DFT results

A neutral Te monovacancy (next to 3 Mo) in WMoSe2Te2 [P3m1] (24-atom supercell) was studied in r2SCAN+rVV10 (remark: doubtful), where its net spin moment of the cell equals 0.122 μB and its largest spin moment on one atom equals 0.050 μB.
Ba2Mg4PbSb3 [P-4m2] was studied in vdW-DF-C09, where its density of states within about 0.4 eV of the Fermi level equals 0.363 states/eV per atom.
PtSeTe (11-20) [P3m1] (3.9 Å thick film) was studied in DFT (PBEsol), where its mean distance to the nearest neighbour equals 2.503 Å, its distance between the film's outermost nuclei equals 2.681 Å and its shortest distance between two atoms equals 2.501 Å.
Within WC, a sheet of Bi2Sb2SeS3Te2 (remark: doubtful: it includes the strain energy of another functional's geometry) is found to have an energy of mixing from BiSbSe2Te and BiSbS2Te as such sheets of -0.207 meV/atom.
The (100) surface of ZrTiO4 [Pmn21] (5.8 Å film) was studied in DFT (PBEsol), where its surface energy equals 0.37 J/m2.
Within MACE-MPA-0+D3(BJ) (machine-learned potential), Cd3ZnTeSSe2 [Cm] is found to have a volume of 27.7 Å³/atom.
AgZn3 [P-6m2] was studied in DFT (PBE) (remark: doubtful), where its density of states within about 0.2 eV of the Fermi level equals 0.209 states/eV per atom and its mean Fermi velocity equals 12.26 10⁵ m/s.
A neutral Mn vacancy in Rb2MnS2 [Ibam] (30-atom cell) was studied in r2SCAN+rVV10 (remark: not the ground state), where its net spin moment of the cell equals 23 μB and its largest spin moment on one atom equals 4.129 μB.
Within DFT-LDA, an isolated sheet of lead iodide is found to have an ionization energy of 6.25 eV.
β-Ge3N4 [P63/m] was studied in PBEsol+D3(BJ), where its calculated widest gap near the Fermi level equals 1.970 eV and its calculated gap between filled and empty levels equals 1.970 eV.
Within r2SCAN+rVV10, rhombohedral tungsten disulfide is found to have a mean electron effective mass of 0.52 m_e.
Within DFT-LDA, substitutional Sb on the Pb site (next to 6 Mg and 6 Pb) in MgPb2 [P-6m2] (1 of 16 replaced) is found to have a substitution energy of 0.14 eV.